compound; space group; case; functional; remark; Seebeck coefficient at 900 K (doping 1e+18 per cm³) [μV/K]; Seebeck coefficient at 900 K (doping 1e+19 per cm³) [μV/K]; Seebeck coefficient at 900 K (doping 1e+20 per cm³) [μV/K]; Seebeck coefficient at 900 K (doping 1e+21 per cm³) [μV/K]
HgTe; P3₂21; mobile holes (h⁺); r2SCAN + SOC; The undoped crystal's own electrons and holes change the coefficient by 10 μV/K or more up to 10¹⁸ per cm³ at 600 K and up to 10¹⁹ at 900 K, and the second set's often at heavier doping and lower temperature too. Those values, of which some even have their sign reversed, hang on the gap, and on giving electrons and holes the same relaxation time. r2SCAN usually makes a gap too narrow. HSE06 gives these bands a gap of 0.89 eV; -197; 348; 290; 122